Simulation summary

first intermediate (IM1) of the aqueous Zr(OH)$_{3}$-OZr(OH)$_{3}$ + HF reaction (Zr–O cleavage, ZrO$_{2}$ cluster model), 4 further explicit waters, etchant at 1 mol/L, a path on which the metal first binds the new group; at this point: with the bond whole and a new group other than water on the metal by ωB97M-V/SMD//B3LYP-D4 → Zr-O Wiberg bond order (bond to the leaving group) 0.80, intrinsic atomic orbital charge on the central Zr 1.73 e, intrinsic atomic orbital charge on the leaving O -0.83 e, Zr-F Wiberg bond order (new bond) 0.66